DFT results

crystal, space group, case, functional, cubic force at classical thermal amplitudes (% of harmonic), % of heat-carrying phonon scattering from 4ph processes, tunnelling contribution as a percentage of thermal conductivity
La3FeO6 (lanthanum iron oxide), "Cmc21, No. 36", temperature: 300 K, r2SCAN+U, 17, 6, 12